First-principles data

formula	symmetry	system	functional	remark	result
tetragonal SrTiO3	-	Al-for-Ti substitution (Al_Ti), charge +1, spin 1, about C1 symmetry, nucleus: O with 1 Al at 1.94 Å, 1 Ti at 2.15 Å and 3 Sr at 2.75 to 2.82 Å, with the most spin, mean of 2 alike	r²SCAN on HSE06 geometries	some of the distortion may be the host's own; in a test radical the isotropic part was over 25% off the all-electron value	a_iso(¹⁷O) -32.4 MHz; anisotropic ¹⁷O hyperfine coupling constant b (A∥ = a + 2b) -43.1 MHz
CCHCHCHCCC/NiAl(110) with mixed Al/Ni termination	-	-	r²SCAN+rVV10//rev-vdW-DF2	the same calculation in rev-vdW-DF2 missed its lab check	formation energy referenced to gas-phase CH4 and H2 11.16 eV
HfZrO4	P-1	interstitial Ta (Ta_i), an ordered alloy	G0W0 from r²SCAN + r²SCAN relaxation energies	a lower state may be missing; spin-orbit coupling matters here, and is left out; less sure for a partly filled d or f shell; an unsure finite-size correction; the host's gap may be too narrow; not converged with the cell's size; not checked against measurements	(+4/+5) thermodynamic transition level above the valence band edge 2.23 eV; (+3/+4) thermodynamic transition level above the valence band edge 3.06 eV
4H-SiC	-	interstitial Ni (Ni_i), 4H polytype, charge +2, spin 1, about C3v symmetry, nucleus: C with 4 Si at 1.88 to 1.90 Å, 5.0 Å from the atom with the most spin, mean of 6 alike	HSE	-	carbon-13 contact hyperfine coupling 1.52 MHz; axial component b of the carbon-13 hyperfine tensor (A∥ = a + 2b) 0.30 MHz; net unpaired spin inside the atomic Voronoi polyhedron 0.004 electrons; PAW-sphere p spin population of the atom 0.002 electrons
transition state for gas-phase abstraction from BBr3 by atomic hydrogen to give BBr2 and HBr	-	doublet path	ωB97X-D3(BJ)	-	magnitude of ν_imag 274 cm^-1; length of the extra boron-hydrogen bond connecting the two reaction partners 3.05 angstrom; MBO(B–H) for the additional bond between reactants 1 and 2 0.13; net charge of the first reactant fragment from Hirshfeld population analysis -0.07 e; Nα − Nβ on the first reactant fragment 0.78
β-Si3N4(0001) with 6.0 NH2 and 6.0 NH per nm²	-	N atom (in C7H14HfN3; bonded to 2 C and Hf; accepting an H bond from N) of the adsorbed product of the step N-Hf(C5H5)(NMe2)2* + N2H4 → N-Hf(C5H5)(NMe2)(NHNH2)* + HNMe2 (earlier: HfCp(NMe2)3 binds at N-H and loses NMe2 as HNMe2), coverage 0.67 per nm²	PBEsol ΔSCF on r²SCAN+rVV10 geometries	its lab check passed, but had no case like this; the product may have lower forms	N 1s XPS binding energy referred to the vacuum level of the surface before adsorption and calibrated to a single measured peak 401.83 eV; XPS chemical shift of N 1s from the substrate component 1.28 eV
gaseous IrH(CO)2⁺	-	doublet, cation of: dicarbonylhydridoiridium	ωB97X-D3(BJ)	-	Hirshfeld charge q(Ir) 0.46 e; Hirshfeld charge q(H) 0.06 e; charge per CO ligand (Hirshfeld) 0.24 e; net Hirshfeld spin population at the Ir site 0.98; net Hirshfeld spin population at the H site 0.00; Hirshfeld spin per CO 0.01
a-In–Ga–Zn–O with cation ratio In:Ga:Zn = 4:1:1	-	O vacancy (charge +1; the missing O was bonded to 3 In; nearest metals In at 1.8 Å, In at 2.3 Å, In at 2.7 Å, In at 3.8 Å and In at 3.9 Å)	HSE	not checked against measurements; a learned potential made the glass; it may ionize in a larger cell	relative energy E_rel (zero at the mean of the two neighboring charge states, positive for a never-stable form) 0.73 eV